DFT results

| compound | symmetry | case | functional | VBM depth below vacuum [eV] |
|---|---|---|---|---|
| 1T-HfS2 | P-3m1 | (0001) surface | r2SCAN+rVV10 | 6.68 |